Computed values

Formula; Space group; Theory; MLIP-predicted bulk modulus (Reuss average) at 300 K [GPa]
cubic BaAu4Ge12; Im-3; a learned potential, Reuss's bound at 300 K, on a structure that the potential relaxed and DFT didn't; 93.4
orthorhombic LiCo2CrO4; Cmmm; a learned potential, Reuss's bound at 300 K, on a structure that the potential relaxed and DFT didn't; 159.8
trigonal Cr2UO6; P-31m; PET-OMat, Reuss's bound at 300 K (on a structure that the potential relaxed and DFT didn't); 179
triclinic Li5NdB16O28; P1; a learned potential, Reuss's bound at 300 K, on a structure that the potential relaxed and DFT didn't; 51.1